Calculated properties

SevenNet-0+D3(BJ) (machine-learned potential) gives Zn₃Cd₂S₄Se (space group P1) a heat of formation of -0.8 eV/atom.
rVV10 predicts that ZrSi3S8 (space group P-3m1) has a heat of formation of -0.8 eV/atom.
HSE06 predicts that TiNb₂Ni₃Cu₃Al₃ (space group Imm2) has a heat of formation of -0.4 eV/atom.
PBEsol predicts that Sn₂GeSi₃N₈ (space group Cc) (remark: doubtful: two programs disagree under PBEsol) has a heat of formation of -0.5 eV/atom.
PET-OMat-S (machine-learned potential) predicts that Ta₈Ru (space group I4/mmm) has a heat of formation of -0.1 eV/atom.
PBEsol predicts that InGa₃ (space group I4/mmm) has a heat of formation of 0.0 eV/atom.
PBEsol gives Fe₃RuP₄ (space group C2) a heat of formation of -0.5 eV/atom.
PBEsol gives Au6Ag5Ge (space group Immm) a heat of formation of 0.0 eV/atom.
r²SCAN gives SrZnO₂ (space group Pna2₁) (remark: doubtful: it includes the strain energy of another functional's geometry) a heat of formation of -2.3 eV/atom.
r2SCAN+SOC predicts that BaSr₃Pd₂Ag₆Ga₈ (space group Fmm2) (remark: doubtful: it includes the strain energy of another functional's geometry) has a heat of formation of -0.4 eV/atom.
r²SCAN gives Sr₃AlGaAs₄ (space group C2) a heat of formation of -1.1 eV/atom.
LDA predicts that TiAuAl (space group F4̄3m) (remark: doubtful: it includes the strain energy of another functional's geometry) has a heat of formation of -0.5 eV/atom.
PBEsol predicts that Sr₄Nb₃SbO₁₄ (space group Cm) has a heat of formation of -2.8 eV/atom.
SOGGA predicts that a two-dimensional (2D) nanosheet of Ca₂MnI₆ (space group P3̄1m) (1 layer thick) (remark: doubtful: it includes the strain energy of another functional's geometry) has a heat of formation of -1.4 eV/atom.
SevenNet-0 (machine-learned potential) predicts that SrCa₂Te₃ (space group Immm) has a heat of formation of -1.7 eV/atom.
SCAN+rVV10 predicts that Co₃B (space group Pnma) (remark: doubtful: it includes the strain energy of another functional's geometry) has a heat of formation of -0.1 eV/atom.